First-principles data

r2SCAN meta-GGA predicts that Y2MgCo2 (No. 15) has an electric field gradient Vzz at Co of -1.75 ×10²¹ V/m², an electric field gradient asymmetry η at the cobalt nucleus of 0.69, an unsigned quadrupole coupling constant (QCC) of Co of 17.8 MHz and a position of the highest-frequency peak in the cobalt NQR spectrum of 3.61 MHz.
r2SCAN+U predicts that Ba4YMo3O12 (No. 71) has a mean Bader basin volume V_Bader of Ba of 22.0 Å³, a mean Bader basin volume V_Bader of Y of 11.3 Å³, a mean Bader basin volume V_Bader of Mo of 10.1 Å³ and a mean Bader basin volume V_Bader of O of 13.0 Å³.
r2SCAN+rVV10 predicts that Ba3GaO (Pm-3m) has an absorption cross section per unit volume of a small sphere in water from 400 to 700 nm of 27 μm²/μm³ and an absorption cross section per unit volume of a small sphere in water from 700 to 1350 nm of 12 μm²/μm³.
r2SCAN meta-GGA predicts that CuAm3GeS7 (P63) has a formation energy from the elements of -1.44 eV/atom.
r2SCAN meta-GGA predicts that NiCu3 (No. 12) has an elastic tensor component C46 of 27.0 GPa.
r2SCAN + spin-orbit coupling predicts that Cs2Cr4O13 (No. 14) has a valence-band spin splitting of 0.00 meV, a valence-band spin-splitting strength αv of 0.00 eV Å, a conduction band spin-splitting energy of 0.00 meV and a spin-splitting coefficient αCB of 0.00 eV Å.
r2SCAN+rVV10 predicts that C5H11NO5 (Cc) has an electric field gradient Vzz at N of -2.66 ×10²¹ V/m², an electric field gradient asymmetry η at the nitrogen nucleus of 0.93, an unsigned quadrupole coupling constant (QCC) of N of 1.31 MHz and a position of the highest-frequency peak in the nitrogen NQR spectrum of 1.29 MHz.
r2SCAN+rVV10 predicts that Ba2FeS3 (No. 62) has an incompressibility of 50 GPa.
r2SCAN+rVV10 predicts that Ba4InO (Cmcm) has a logarithmic volume derivative of the magnetic moment of -0.22 and a K of 19.8 GPa.
r2SCAN meta-GGA predicts that MgGeO3 (No. 51) has an unsigned quadrupole coupling constant (QCC) of Ge of 37.3 MHz and a position of the highest-frequency peak in the germanium NQR spectrum of 5.96 MHz.
r2SCAN meta-GGA predicts that Cu9Au2Zn (No. 123) has a N(EF) with SOC of 0.29 per eV per atom.
r2SCAN+rVV10 predicts that LaBiTe (Pnma) has an unsigned quadrupole coupling constant (QCC) of Bi of 947 MHz, a position of the highest-frequency peak in the bismuth NQR spectrum of 158 MHz, an electric field gradient Vzz at Te of -2.73 ×10²¹ V/m² and an electric field gradient asymmetry η at the tellurium nucleus of 0.55.